DFT results

## uncovered (111) face of palladium, surface Pd atom (bonded to H and 9 Pd; level with the adsorbate-free surface's top heavy atom; one of 6 alike) beside reacted SiH3(NiPr2) (split into C6H14NSi (on Pd) and 3 × H (on Pd)), adsorbed at an areal density of 0.95/nm²
RPBE ΔSCF on r2SCAN+rVV10 geometries results
remark: its lab check passed, but had no case like this; other products may be lower
EB(Pd 3d5/2) (EF = 0, calibrated to one experimental line): 335.09 eV
Pd 3d5/2 core-level shift with respect to the substrate line: 0.00 eV